formula	symmetry	case	method	remark	result
rock-salt AgCl	Fm-3m	+3% biaxial strain in the (110) plane, other dimensions held	DFT-PBEsol	-	⟨d$_{NN}$⟩ 2.764 Å; distance from silver to the closest atom in its first coordination shell 2.764 Å; distance from Ag to its farthest first-shell neighbor 2.804 Å
wurtzite InAs	P6$_{3}$mc	+3% equibiaxial strain in (0001), other strain components zero	DFT-PBE	-	⟨d$_{NN}$⟩ 2.713 Å; distance from indium to the closest atom in its first coordination shell 2.713 Å; distance from In to its farthest first-shell neighbor 2.732 Å
Pb$_{2}$ZrNbO$_{6}$	P4/mmm	+1.2% shear, axes [110] and [001]	DFT-PBEsol	doubtful: the cells may differ in a second way, such as a distortion that only some of them made, so their differences needn't come from the stated change	⟨d$_{NN}$⟩ 2.145 Å; distance from lead to the closest atom in its first coordination shell 2.613 Å; distance from Pb to its farthest first-shell neighbor 3.173 Å
HfZrCrN$_{3}$	P3m1	fixed HfZrTiN$_{3}$ cell	DFT-PBE	-	⟨d$_{NN}$⟩ 2.206 Å; ⟨d⟩ from the Cr site to its 6 NNs 2.157 Å
CsCl-type PdLi	-	+2% equibiaxial strain in (001), other strain components zero	DFT-PBEsol	-	⟨d$_{NN}$⟩ 2.592 Å; distance from lithium to the closest atom in its first coordination shell 2.592 Å; distance from Li to its farthest first-shell neighbor 2.592 Å
CoFe	Pm$\bar{3}$m	uniaxial strain ∥ [111]: +2%, transverse dimensions constant	DFT-PBEsol	-	⟨d$_{NN}$⟩ 2.428 Å; distance from cobalt to the closest atom in its first coordination shell 2.428 Å; distance from Co to its farthest first-shell neighbor 2.471 Å
γ-Ca2SiO4	Pnma	+2.4% biaxial strain in the (010) plane, other dimensions held	DFT-PBEsol	-	⟨d$_{NN}$⟩ 1.851 Å; distance from silicon to the closest atom in its first coordination shell 1.648 Å; distance from Si to its farthest first-shell neighbor 1.675 Å
Pd$_{3}$Sn$_{2}$Sb$_{2}$	Cm	fixed Ni$_{3}$Sn$_{2}$Sb$_{2}$ cell	DFT-PBEsol	-	⟨d$_{NN}$⟩ 2.570 Å; average distance from the Pd site to its first coordination shell 2.685 Å
Ge$_{3}$Si$_{3}$N$_{8}$	R3	+2.25% equibiaxial strain in (0001), other strain components zero	DFT-PBE	-	⟨d$_{NN}$⟩ 1.798 Å; distance from germanium to the closest atom in its first coordination shell 1.853 Å; distance from Ge to its farthest first-shell neighbor 1.900 Å
ZnSe$_{2}$O$_{5}$	C2/c	fixed CdSe$_{2}$O$_{5}$ cell	DFT-PBEsol	-	⟨d$_{NN}$⟩ 1.753 Å; ⟨d⟩ from the Zn site to its 6 NNs 2.194 Å
Sr$_{2}$ZrPbO$_{6}$	C2/m	fixed Sr$_{2}$ZrSnO$_{6}$ cell	DFT-PBE	-	⟨d$_{NN}$⟩ 2.152 Å; ⟨d⟩ from the Pb site to its 6 NNs 2.149 Å
C49 TiSi$_{2}$	Cmcm	uniaxial strain ∥ [010]: -3%, transverse dimensions constant	DFT-PBE	-	⟨d$_{NN}$⟩ 2.501 Å; distance from titanium to the closest atom in its first coordination shell 2.579 Å; distance from Ti to its farthest first-shell neighbor 2.780 Å
MgCdZn$_{2}$O$_{4}$	Pm	+4.5% shear, axes [100] and [010]	DFT-r2SCAN	-	⟨d$_{NN}$⟩ 1.993 Å; distance from magnesium to the closest atom in its first coordination shell 1.976 Å; distance from Mg to its farthest first-shell neighbor 2.007 Å
Ba$_{2}$ScNbO$_{6}$	P4/mmm	fixed Ba$_{2}$YNbO$_{6}$ cell	DFT-PBE	-	⟨d$_{NN}$⟩ 2.239 Å; ⟨d⟩ from the Sc site to its 6 NNs 2.193 Å
AlCo	Pm-3m	on the lattice of HfCo	DFT-PBEsol	-	⟨d$_{NN}$⟩ 2.692 Å; ⟨d⟩ from the Al site to its 8 NNs 2.692 Å
C15b HfNi$_{5}$	-	+4.5% shear, axes [110] and [001]	DFT-PBEsol	-	⟨d$_{NN}$⟩ 2.417 Å; distance from hafnium to the closest atom in its first coordination shell 2.692 Å; distance from Hf to its farthest first-shell neighbor 2.904 Å